DFT-r2SCAN predicts that KCdSbI5Br (P1, No. 1) has a frequency of the lowest Γ-point optical mode (negative values denote imaginary frequencies) of 24.31 cm^-1, an orientationally averaged electronic relative permittivity εr,∞ of 4.319 and a n_avg (long-wavelength limit, mean over directions) of 2.078.
vdW-DF gives alpha-Ti (P63/mmc, No. 194) a frequency of the lowest Γ-point optical mode (negative values denote imaginary frequencies) of 128.9 cm^-1.
DFT-r2SCAN predicts that ordered Cs0.75K0.25AgO (P1, No. 1) has a frequency of the lowest Γ-point optical mode (negative values denote imaginary frequencies) of 25.09 cm^-1, an orientationally averaged electronic relative permittivity εr,∞ of 3.416 and a n_avg (long-wavelength limit, mean over directions) of 1.848.
PET-OMat-S (machine-learned potential) predicts that Ti2Ir3Al (P4/mmm, No. 123) has a frequency of the lowest Γ-point optical mode (negative values denote imaginary frequencies) of 56.54 cm^-1.
DFT-PBEsol gives Au2AgSn2 (P-3m1, No. 164) a frequency of the lowest Γ-point optical mode (negative values denote imaginary frequencies) of 37.22 cm^-1.
DFT-PBEsol gives Ga2AlP2As (P-3m1, No. 164) a frequency of the lowest Γ-point optical mode (negative values denote imaginary frequencies) of 67.95 cm^-1.
optB88-vdW predicts that Ta2CrRu (P4/mmm, No. 123) has a frequency of the lowest Γ-point optical mode (negative values denote imaginary frequencies) of 96.77 cm^-1.
DFT-r2SCAN predicts that AgCuIn (I4mm, No. 107) (-1.5% biaxial strain parallel to (100)) has a frequency of the lowest Γ-point optical mode (negative values denote imaginary frequencies) of 102.7 cm^-1.
DFT-PBEsol gives Cu2CdTiS4 (I-42m, No. 121) (uniaxial [100] strain of -0.5%) a frequency of the lowest Γ-point optical mode (negative values denote imaginary frequencies) of 58.13 cm^-1.
DFT-r2SCAN predicts that Co2VSi2 (I4/mmm) has a frequency of the lowest Γ-point optical mode (negative values denote imaginary frequencies) of 128.3 cm^-1.
rev-vdW-DF2 predicts that Sn2Se3Te (P3m1) has a frequency of the lowest Γ-point optical mode (negative values denote imaginary frequencies) of 23.61 cm^-1.
DFT-PBEsol gives ordered K0.5Na0.5MgP (P4mm, No. 99) a frequency of the lowest Γ-point optical mode (negative values denote imaginary frequencies) of 92.06 cm^-1, an orientationally averaged electronic relative permittivity εr,∞ of 6.672 and a n_avg (long-wavelength limit, mean over directions) of 2.583.